Simulation summary

interstitial F in a-InGaZnO4 at a reduced density of 4.75 g/cm³, fluoride site at q = -1, bond lengths F–Ga 2.05 Å, F–In 2.24 and 2.31 Å, Fermi level at the CBM, relative to ½F2 | DD-PBE0 (remark: a learned potential made the glass; not checked against measurements; one site in one model) | formation energy (charge -1): -4.01 eV
OSiO* on Ru(0001) | r2SCAN+rVV10//rev-vdW-DF2 (remark: the same calculation in rev-vdW-DF2 missed its lab check) | formation energy (against H2O(g), SiH4(g) and H2(g)): -2.07 eV
N_O defect in a-Ga-Zn-O (Ga/Zn = 1/5), O site whose first shell was Zn at 1.82, 2.05, 2.12 and 2.18 Å, electron chemical potential at the CBM, atomic chemical potentials set by ½N2 and ½O2 | DFT (r2SCAN) (remark: a learned potential made the glass; not checked against measurements, and a related check on crystals missed; a single hole may be bound too weakly; one site in one model) | formation energy (charge 0): 4.33 eV
MoO(CH2CHCH2)* on Mo(321) | rev-vdW-DF2 (remark: this method missed its lab check) | formation energy (against Mo(s), CH4(g), H2O(g) and H2(g)): -0.09 eV